Computed values

We ran r2SCAN+U on F5FeMn (space group C2/c, No. 15) and found that its magnetic moment is 0.0 Bohr magnetons per atom. We ran vdW-DF-cx on α-stannous selenide and found that its magnetic moment is 0.0 Bohr magnetons per atom. We ran r2SCAN+U on Br2FeI2Rb2 (space group P2, No. 3) (remark: the magnetic order is undecided) and found that its magnetic moment is 0.6 Bohr magnetons per atom. When Cr2H13Li4 (space group C2/m, No. 12) is calculated with DFT (r2SCAN), the magnetic moment is 0.0 Bohr magnetons per atom.